Y2CoAl (space group P4/mmm), Sn substituting for Al, 1 in 8 / MACE-MPA-0 (machine-learned potential) / substitution energy -0.39 eV
Ti-Ag-Al compound Ti2AgAl3 (space group C2/m), Au(Ag), 1 in every 6 substituted / r2SCAN / substitution energy -0.90 eV
Au-Cu-In compound AuCu2In (space group I-4m2), Ag(Au), 1 in every 9 substituted / r2SCAN / substitution energy 0.47 eV
Fe-Ni-Al compound Fe3Ni4Al (space group C2/m), Ga(Al), 1 in every 4 substituted / r2SCAN / substitution energy 0.43 eV
Nb-W-Mn compound Nb3WMn8 (space group P3m1), Fe(Mn) (site 2 of 4), 1 in every 24 substituted / PBEsol (remark: doubtful: the cells may differ in a second way, such as a distortion that only some of them made, so their differences needn't come from the stated change) / substitution energy -0.08 eV
wolframite-type scandium orthoniobate (space group P2/c), Bi(Nb), 1 in every 4 substituted / MACE-MPA-0 (machine-learned potential) / substitution energy 6.51 eV
TaPd2 (space group Immm), Mg substituting for Pd, 1 in 18 / r2SCAN-L (remark: doubtful: it includes the strain energy of another functional's geometry) / substitution energy 0.77 eV
rock salt tantalum monocarbide, In(Ta), 1 in every 27 substituted / r2SCAN+SOC / substitution energy 4.76 eV
Nb-Pt compound NbPt2 (space group Immm), Ni(Pt), 1 in every 18 substituted / r2SCAN+rVV10 / substitution energy 0.84 eV
CsHf2Br9 (space group P2/c), Se substituting for Br (site 2 of 5), 1 in 36 / SOGGA (remark: doubtful: it includes the strain energy of another functional's geometry) / substitution energy 2.57 eV
barium ruthenium indium oxide (Ba2RuInO6) (space group Fm-3m), N(O), 1 in every 18 substituted / PBEsol (remark: not the ground state) / substitution energy 3.53 eV
ordered Hf0.25Zr0.75Bi (space group Pmmn), Sc(Hf), 1 in every 4 substituted / r2SCAN (remark: doubtful: it includes the strain energy of another functional's geometry) / substitution energy -0.79 eV
silicon dioxide (space group P6322), Li(Si), 1 in every 12 substituted / optB88-vdW (remark: doubtful: it includes the strain energy of another functional's geometry) / substitution energy 10.52 eV
Ca-Mg-Y-Zn compound CaMgYZn (space group F-43m), Cu(Zn), 1 in every 8 substituted / HSE06 / substitution energy 0.60 eV
Mg2Si2P3As (space group C2), Te substituting for As, 1 in 8 / LDA (remark: doubtful: it includes the strain energy of another functional's geometry) / substitution energy 1.07 eV
lutetium scandium aluminum oxide (Lu2ScAlO6) (space group C2/m), Y(Sc), 1 in every 4 substituted / HSE06 / substitution energy 1.15 eV
MgTi2Ir2Co2Al (space group P-4m2), Zn substituting for Al, 1 in 4 / N12 (remark: doubtful: it includes the strain energy of another functional's geometry) / substitution energy 1.13 eV
scandium ruthenium gallium germanide (Sc3RuGa3Ge2) (space group P31m), Lu(Sc), 1 in every 9 substituted / PBEsol / substitution energy 0.06 eV
Fe2GePY (space group I4mm), S(P), 1 in every 5 substituted / r2SCAN / substitution energy 0.44 eV
ordered In0.25Ga0.75N (space group Pmm2), O(N) (next to 2 Ga and 2 In), 1 in every 16 substituted / r2SCAN (remark: doubtful) / substitution energy -1.58 eV
Mg3Cd2HgS6 (space group Cm), Au substituting for Cd (site 2 of 2), 1 in 6 / LDA (remark: doubtful: it includes the strain energy of another functional's geometry) / substitution energy 2.42 eV
barium strontium indium arsenide (Ba2SrIn2As4) (space group P-1), Ge(As) (3-fold site), 1 in every 16 substituted / r2SCAN+SOC (remark: doubtful: it includes the strain energy of another functional's geometry) / substitution energy 1.28 eV
Ta2W2Ru (space group I4/mmm), Fe substituting for Ru, 1 in 5 / HSE06 / substitution energy 0.67 eV
ordered GaAs0.625Sb0.375 (space group Pmm2), Te(As) (site 1 of 4), 1 in every 10 substituted / PBEsol (remark: doubtful) / substitution energy 0.51 eV